First-principles data

a free-standing (01-11) film of 6 cation layers cut from hexagonal (P-3m1) La2O3, indexed on a 3.9 × 3.9 × 6.1 Å cell, at -2% biaxial strain, bare; r²SCAN+rVV10 (remark: not checked against measurements; the k-mesh can miss a band edge); ionisation energy (mean of both faces): 5.19 eV; electron affinity (mean of both faces): 1.25 eV; calculated band gap (counting any surface states): 3.94 eV
V substituted at the W position in non-crystalline WN, arithmetic mean over sites; RPBE on r²SCAN geometries (remark: not checked against measurements; a learned potential made the glass); substitution energy (against bulk V and bulk W): -1.33 eV
Ca,Ta-codoped polar orthorhombic ZrO2 (Pca2₁) with 3.12% Ca and 6.25% Ta on the cation sites, σ = 0, single SQS configuration, Zr29Ta2CaO64; r²SCAN+rVV10; mean Bader charge of Ta: 3.04 e; mean Bader charge of Zr: 2.69 e; mean Bader charge of Ca: 1.58 e; mean Bader charge of O: -1.34 e
GaP (gallium phosphide), point defect Ge_P, lowest-energy structure taken separately for each charge; DFT-HSE06 (remark: not checked against measurements); isotropic principal value of the elastic dipole (positive if it expands the crystal) (charge -1, Fermi level at the valence band top): 3.3 eV
amorphous InGaZnO4 (cooled at 3 K/ps), In atom (bonded to 6 O; 3.82 Å from the defect) at an O vacancy holding two H (charge 0; as two H on metals; the missing O was bonded to 1 In, 1 Ga and 1 Zn; nearest metals Zn at 2.1 Å, In at 2.1 Å, Zn at 2.7 Å, Ga at 3.0 Å and Ga at 3.1 Å); LAK on r²SCAN geometries (remark: such values missed their lab check, which had only other elements; a learned potential made the glass; the sign means little, as η is near 1); quadrupole coupling C_Q of ¹¹⁵In: 178 MHz
interstitial O in amorphous In-Ga-O with an In/Ga atomic ratio of 2/1, charge -1, with O bonded to Ga at 1.88 Å, In at 2.17 Å; DFT-r2SCAN (remark: a learned potential made the glass; a lower form of another sort isn't counted); Bader charge of that O: -0.99 e
normal Ga-O bond near the interface of a-Al2O3 on a-InGaZnO4, 1.1 Å into the amorphous InGaZnO4 from interface 2, total charge 0, reaction: Ga-O + H2 → Ga-H + H-O; r²SCAN+rVV10 (remark: one path at one site in one model; may include a change elsewhere in the stack; the bonds that change differ from those named; not checked against measurements); energy of the initial state relative to the neutral site alone and H2 in the gas: 1.20 eV; energy of the transition state relative to the neutral site alone and H2 in the gas: 1.81 eV; energy of the final state relative to the neutral site alone and H2 in the gas: 1.70 eV
*CH2 + *O → *CH + *OH on Mo(110); r²SCAN+rVV10//rev-vdW-DF2 (remark: the same calculation in rev-vdW-DF2 missed its lab check); activation barrier from the separately adsorbed reactants: 1.19 eV
ZnTe (zinc telluride), point defect I_Te, each chemical potential set to the energy per atom of the pure element; rev-vdW-DF2 with HSE06 band edges (remark: not checked against measurements); formation energy with Fermi level in mid gap: 0.66 eV; most stable charge with Fermi level in mid gap: 1 e
ALD surface step NH3* + Cl* → NH2* + HCl* on Rh(111) with 4.0 nm⁻² of preadsorbed Cl, surface cell area 1.01 nm²; rev-vdW-DF2 (remark: this method missed its lab check on clean surfaces' barriers; only an estimate, as no saddle converged); activation barrier from the separately adsorbed reactants: 1.67 eV
gas-phase reaction CH3CH(CH3)NCHCH3 → CH3CHCH3 + CH3CHN; a collision-limit estimate on ωB97M(2)//PBE0-D3(BJ) with Lindemann falloff (remark: not checked against measurements); log10 of an upper bound on the rate constant in s⁻¹ (300 °C, in 100 Pa of N2): -8.8
SiF4/MgO(100), clean surface, adsorbed as the whole molecule, 0.71 per square nanometre; r²SCAN+rVV10; shortest bond from adsorbate F to surface Mg: 2.18 Å; shortest bond from adsorbate Si to surface O: 1.64 Å; largest change in Si-F bond length on adsorption: 0.102 Å
bilayer of α-In2Se3-type Ga2Se3 (fourfold side down) on α-In2Se3-type Ga2Se3 (fourfold side up) sliding from AcBbA BcCaB to AcBbA CaAbC stacking, bottom-up stacking notation, uppercase anions; r²SCAN+rVV10 (remark: not checked against measurements; the shear stress is rough); peak interlayer shear stress: 292 MPa
the second intermediate in the aqueous cleavage of the Si-N bond of SiF3-NHSi(OH)3 (a cluster model of silicon nitride) by HF2⁻, 3 further explicit waters, etchant at 1 mol/L, associative path; at this point: adduct; B3LYP-D4/C-PCM; Si-N distance (bond to the leaving group): 1.913 Å
α-cristobalite SiO2(101) with a surface NH2 density of 4.9 nm⁻², band of the rock of NH2 bonded to Si (mixed with the motion of the slab's own bonds; 3 modes per cell) at the reacting site before the step N-H* + Hf(NEtMe)4 → N-Hf(NEtMe)3* + HNEtMe, cell area 1.6 nm²; r²SCAN+rVV10 (remark: one of several forms of this termination); share of the named motion in the band: 80 %
adsorbed In cluster of size n = 6 on Si(111) whose top Si atoms each carry one H, lowest-energy isomer identified, without surface reaction; r²SCAN+rVV10 (remark: this method missed its lab check; a larger cell may hold a lower, longer shape); binding energy per atom against isolated adatoms (positive if bound): 0.97 eV; binding energy per atom against free atoms (positive if bound): 1.73 eV